DFT results

formula & space group & system & method & remark & result \\
\hline
BiInSe3 & R3m & at 3 GPa & PET-OMat-S+D3(BJ) (machine-learned potential) & - & atomic volume 25.0 A^3/atom \\
monoclinic Mg3ZnSi2O8 & Cm, #8 & +2% uniaxial strain parallel to [001] & GGA-PBEsol & without LO-TO splitting & highest-frequency Γ mode without LO–TO splitting 832 cm^-1 \\
monoclinic ordered GaP0.6As0.4 & Cm, #8 & - & r²SCAN & without LO-TO splitting & highest-frequency Γ mode without LO–TO splitting 373 cm^-1 \\
tetragonal Fe8Co2GaSn & I4/mmm, #139 & - & r²SCAN & - & crystal density 8.322 g/cm3; nearest-neighbor distance averaged over all atoms 2.510 angstrom; a 4.241 angstrom; unit-cell parameter c 16.71 angstrom; mean Ga–neighbor distance (14 nearest neighbors) 2.755 angstrom; mean Sn–neighbor distance (14 nearest neighbors) 2.759 angstrom \\
rhombohedral YSc5AlN7 & R3m, #160 & uniaxial ε_[1-100] = -3%, ε_⊥ = 0 & r²SCANh & - & calculated direct band gap 1.814 eV; strain energy E_s 14.15 meV atom⁻¹; applied uniaxial stress (σ > 0 for tension) -13.71 GPa \\
trigonal MgGeSe2 & P-3m1, #164 & - & optB88-vdW & - & lowest zone-centre optic mode frequency (negative when imaginary) 40.88 cm^-1 \\
orthorhombic CsRbNa2Ti2O6 & Amm2, #38 & +2.4% uniaxial strain parallel to [100] & r²SCAN & - & longest Cs bond length in the first coordination shell 3.727 angstrom; strain averaged over the two transverse directions -0.551 % \\
Ca2LaNi & P4mm & - & PET-OMat-S (machine-learned potential) & - & atomic volume 31.0 A^3/atom \\
In2PAs & Pmc21 & - & mBJ & - & calculated bandgap energy 1.05 eV \\
cubic ZrPd2Mg & Fm-3m, #225 & - & GGA-PBEsol & - & atomic volume 17.0 A^3/atom \\
KCaP & P4/nmm & - & rMGGAC & - & reciprocal of the direction-averaged inverse hole effective mass 0.773 m_e \\
InAl5As3Sb3 & P3m1 & - & LDA & doubtful: the gap is so narrow that the bands may be inverted & reciprocal of the direction-averaged inverse hole effective mass 0.142 m_e \\
rhombohedral ordered Cs0.5Na0.5H & R3m, #160 & - & optB88-vdW & - & calculated bandgap energy 2.62 eV \\
trigonal TiAlC2 & P3m1, #156 & in the unit cell of WAlC2 & r²SCAN & doubtful: two programs disagree under PBEsol & total magnetic moment per atom 0.25 Bohr magnetons per atom \\
Rb2Li2ThO4 & C2/m & +1.5% biaxial strain in the (010) plane & r²SCAN & - & strain energy E_s 2.821 meV atom⁻¹; average in-plane stress (σ_xx + σ_yy)/2 (tensile > 0) 1.803 GPa \\
cubic manganese aluminum (MnAl) & Pm-3m, #221 & +1.6% (110) biaxial strain & LDA & - & total magnetic moment per atom 0.90 Bohr magnetons per atom \\